First-principles data

Crystal & System & Functional & Remark & ΔE$_{a}$,app (covered − clean), with gas-phase reference states [eV] \\
\hline
MoCl$_{4}$(a) → MoCl$_{3}$(a) + Cl(a) on the Mo(110) surface with a preadsorbed chlorine density of 8.0 atoms/nm² & cell cross-section 1.12 nm^2 & optB88-vdW//rev-vdW-DF2 & the same calculation in rev-vdW-DF2 missed its lab check on clean surfaces' barriers; the barrier may be far too high, as the path may not begin at the reactant's lowest pose & 5.46 \\
the reaction Ru(Me-amd)2(CO)2* → Ru(Me-amd)2(CO)* + CO* on Ru(0001) precovered with 12.6 Si per nm² & 1.59 nm² cell, Me-amd: N,N'-dimethylacetamidinate & optB88-vdW//rev-vdW-DF2 & the same calculation in rev-vdW-DF2 missed its lab check on clean surfaces' barriers; the layer has a lower arrangement that the search missed; the surface itself rearranges; the layer rearranges into a lower form than its reference; the search may have missed a lower arrangement of the layer; DFT didn't follow the whole path; it binds differently on the clean surface & 2.54 \\